Within r2SCAN, Sc3Co5B2 [P4/mbm] is found to have a calculated bandgap energy of 0.00 eV.